DFT results

- subsurface H interstitial in NiSi(010) (Ni/Si termination), axes b < a < c, weakest-bound atom of a 10.4 H atoms/nm² adlayer (6 per cell), rest left on the surface, most stable site 2.15–4.3 Å below the surface: r2SCAN+rVV10 on rescaled rev-vdW-DF2 geometries (remark: the same calculation in rev-vdW-DF2 missed its lab check on pure metals) energy with respect to surface-adsorbed H 1.08 eV